{"compound": "Si(110), with one H on each top Si atom", "system": "etch step (*Si)(*SiH)2SiF + HF(g) + HF(g) → (*Si)(*SiH)SiF2 + *SiH2 + HF(g) (HF breaking the Si-Si chain bond, with a second HF as the proton's relay), 1.25 nm² cell", "method": "RPBE//r2SCAN+rVV10", "remark": "r2SCAN+rVV10 missed its lab check on barriers; a lower path may exist", "activation energy from the adsorbed state [eV]": 2.29, "TS energy relative to isolated reactants [eV]": 1.99, "backward barrier from the surface-bound products [eV]": 1.85}
{"compound": "β-ZrF4(100)", "system": "ligand transfer F* + CCl4 → Cl* + CFCl3, which hands Cl to a top Zr atom (originally bonded to 6 F), 1.54 nm² cell", "method": "rev-vdW-DF2//r2SCAN+rVV10", "remark": "r2SCAN+rVV10 missed its lab check on barriers", "activation energy from the adsorbed state [eV]": 0.56, "transition state energy with respect to the separated reactants [eV]": 0.21, "reverse activation energy from an intermediate [eV]": 0.18, "maximum energy climb along the path through desorption, from any state to a later one [eV]": 0.56}
{"compound": "F/SiO2(0001) (α-quartz, F coverage 9.7 nm⁻²)", "system": "etch step (*O)2SiF2 + CF2(g) → (*O)SiF2-CF2-*O (CF2 inserting into the Si-O back bond), 1.44 nm² surface cell", "method": "HSE06-D3(BJ)//r2SCAN+rVV10 with a CCSD(T) cluster correction", "remark": "r2SCAN+rVV10 missed its lab check on barriers", "activation energy from the adsorbed state [eV]": 1.15, "TS energy relative to isolated reactants [eV]": 0.98, "reverse activation energy [eV]": 1.22, "overall activation barrier ΔE‡ (largest uphill difference between any state and a subsequent one) [eV]": 1.15}
{"compound": "Si0.5Ge0.5(100)(2×1) with one F per dimer atom", "system": "etch step (*Ge)(*GeF)(*Si)SiF + HF(g) → (*Ge)(*Si)SiF2 + *GeHF (HF breaking the Si-Ge dimer bond), site with one Si atom initially bonded to one F (1.59 Å), one Si (2.36 Å) and two Ge (2.39, 2.47 Å), 1.22 nm² surface cell", "method": "RPBE//r2SCAN+rVV10", "remark": "r2SCAN+rVV10 missed its lab check on barriers; one random arrangement of the alloy", "activation energy from the adsorbed state [eV]": 1.28, "transition state energy with respect to the separated reactants [eV]": 1.22, "reverse activation energy [eV]": 2.19}
{"compound": "OH-terminated amorphous HfO2 (6.7 OH nm⁻²)", "system": "reaction Hf(NEtMe)4 → HfC12H32N4(H)* (in which the surface's O-H bond parts, with what it took from the surface in brackets; Hf(NEtMe)4 = tetrakis(ethylmethylamido)hafnium) at a full inhibitor layer of (dimethylamino)trimethylsilane (bound by SiMe3(NMe2) + H* → SiC3H9* + C2H7N; 2.5 per nm²), less one molecule per cell,, 1.19 nm² supercell", "method": "HSE06-D3(BJ)//r2SCAN+rVV10", "remark": "not checked against measurements; crowded by its periodic images; one patch of a glass that a learned potential made", "activation barrier from the adsorbed state [eV]": 0.83}
{"compound": "AlN (10-10) surface, NH2:Al = 1:1 and H:N = 1:1 in the top layer, NH2 on Al and H on N", "system": "reaction N-H* + AlCl3 → N-AlCl2* + HCl (first ligand exchange), 0.93 nm² surface cell", "method": "HSE06-D3(BJ)//r2SCAN+rVV10", "remark": "r2SCAN+rVV10 missed its lab check on barriers", "activation energy from the adsorbed state [eV]": 0.71, "ETS relative to separated reactants [eV]": -1.97, "backward barrier from the adsorbed products [eV]": 0.49, "overall barrier height, largest energy difference between any state and a later, higher one, counting desorption [eV]": 1.49}
{"compound": "fluorinated monoclinic ZrO2(-111), with 18.0 F per nm²", "system": "ligand transfer F* + GeCl4 → Cl* + GeFCl3, which hands Cl to a top Zr atom (originally bonded to 5 F and 3 O), 1.33 nm² cell", "method": "ωB97M-V//r2SCAN+rVV10", "remark": "r2SCAN+rVV10 missed its lab check on barriers; a higher saddle may lie on the way; the starting site has a lower form; the surface is metastable, as it has a lower form", "activation energy from the adsorbed state [eV]": 0.79, "transition state energy with respect to the separated reactants [eV]": 0.26, "backward barrier from the adsorbed product state [eV]": 0.08, "maximum energy climb along the path through desorption, from any state to a later one [eV]": 1.02}
{"compound": "amorphous Ta2O5 with a surface OH concentration of 4.7 per nm²", "system": "reaction O-HfCl3* + H2O → O-HfCl2(OH)* + HCl (co-reactant's ligand exchange; following O-H* + HfCl4 → O-HfCl3* + HCl; the grafted Hf is bonded to two O and one OH of the surface), 1.27 nm² surface cell", "method": "ωB97M-V//r2SCAN+rVV10", "remark": "r2SCAN+rVV10 missed its lab check on barriers; a lower path may exist; one patch of a glass that a learned potential made; other bonds change too; the barrier may be largely the molecule's release from another site", "activation energy from the adsorbed state [eV]": 0.88, "ETS relative to separated reactants [eV]": -0.08, "reverse activation energy from an intermediate [eV]": 0.69, "overall barrier height, largest energy difference between any state and a later, higher one, counting desorption [eV]": 1.30}